First-principles data

HSE06@PBE predicts that the (11-20) surface of InAlPAs [P3m1] (8.1 Å film) has a calculated minimum direct energy gap of 2.310 eV.
BLYP gives Al<sub>4</sub>P<sub>3</sub>As(11-20) surface [R3m] (9.8 Å film) a calculated minimum direct energy gap of 1.304 eV.
PBE gives TiO<sub>2</sub>(010) surface [Pnma] (5.6 Å film) a calculated minimum direct energy gap of 3.400 eV. Experimentally, bulk TiO2 (anatase, I41/amd) has a smallest direct gap of 3.5 eV.
optB88-vdW predicts that Al<sub>2</sub>InP<sub>3</sub>(100) surface [I-4m2] (4.0 Å film) has a calculated minimum direct energy gap of 2.119 eV.
PBEsol predicts that a free-standing 2D crystal of 1T-HfS<sub>2</sub> (5 layers) has a calculated minimum direct energy gap of 1.748 eV.
r²SCAN+D3(BJ)-ATM gives GaInSb<sub>2</sub>(100) surface [Pmn2<sub>1</sub>] (8.9 Å film) a calculated minimum direct energy gap of 1.091 eV. Measurements on bulk Ga0.5In0.5Sb (alloy, F-43m) find a band gap of 0.34 eV.
PBEsol gives the (010) surface of AgGaSeTe [Cc] (4.3 Å film) a calculated minimum direct energy gap of 2.047 eV.
PBE+D3(BJ) gives Ge<sub>3</sub>Sn(10-10) surface [P-3m1] (3.6 Å film, hydrogen-capped) a calculated minimum direct energy gap of 1.135 eV.
PBE0@PBE gives Cd<sub>2</sub>SeTe(11-20) surface [P3m1] (4.5 Å film) a calculated minimum direct energy gap of 3.634 eV.
PBE0@PBE gives Mg<sub>3</sub>P<sub>2</sub>(11-20) surface [P-3m1] (12.4 Å film) a calculated minimum direct energy gap of 2.268 eV. In the lab, bulk Mg3P2 (Ia-3) shows a band gap of 1.6 eV (approximate value).
WC gives GeCSi<sub>4</sub>(110) surface [P-1] (13.8 Å film) (remark: doubtful: the gap is so narrow that the bands may be crossed or inverted) a calculated minimum direct energy gap of 0.084 eV.
HSE06@PBE predicts that Nb2O5 [P21/m] has a calculated minimum direct energy gap of 4.819 eV. In the lab, Nb2O5 (orthorhombic, Pbam) shows a band gap of 3.5 eV.